Computed values

Compound, Space group, Theory, Average Bader charge of Mo [e], Average Bader charge of Rh [e], Average Bader charge of Ga [e]
GaMoRh6, "P4/mmm, #123", DFT (r2SCAN), 1.09, -0.29, 0.65